According to PBEsol, niobium at the coincidence-lattice interface of molybdenum (110) with the nitrogen-terminated (0001) face of WC-type TaN (interfacial solute density of one atom per 1.05 nm², 15:14 surface cells in coincidence at 0.4°, TaN side strained by 1.4% and -0.7%) (remark: not checked against measurements; an idealized interface, with no sites tried inside the TaN) has an E_seg at the most favorable segregation site, relative to a substitutional site in bulk Mo (negative if bound) of -0.57 eV.
At the RPBE level, As at the Σ3 (112)[1-10] symmetric tilt grain boundary in bcc Mo (one solute atom per 0.73 nm²) (remark: the same calculation in r2SCAN missed its lab check) shows an E_seg at the most favorable segregation site, relative to a substitutional site in bulk Mo (negative if bound) of -0.37 eV.
At the r2SCAN level, Fe at the Mo(001)/TiN(001) coincidence interface (on the most loosely packed Mo site, 0.79 nm²/solute, 8:9 matched surface cells, rotated 45°, TiN strained by -0.7%/-0.7%) (remark: not checked against measurements; an idealized interface, with no sites tried inside the TiN) shows an energy change on moving the solute from a substitutional site in bulk Mo to the segregation site of 0.29 eV.